First-principles data

compound & space group & theory & remark & result \\
\hline
Cs2Na3LiAsP & Pm & HSE06 & - & average distance from As to its 6 nearest neighbors 2.906 Å; average distance from P to its 6 nearest neighbors 2.886 Å \\
La$_6$AsP$_2$Sb$_3$ & C2/m & r2SCAN & - & average distance from As to its 6 nearest neighbors 3.115 Å; average distance from P to its 6 nearest neighbors 3.081 Å \\
Ca$_2$Mn$_4$N$_2$AsP & Amm2 & PBEsol & not the ground state & average distance from As to its 6 nearest neighbors 2.395 Å \\
ordered In$_{0.25}$Ga$_{0.25}$Al$_{0.5}$Sb$_{0.25}$As$_{0.75}$ & Cm & PBEsol & - & average distance from As to its 6 nearest neighbors 2.693 Å; average distance from Sb to its 6 nearest neighbors 2.927 Å \\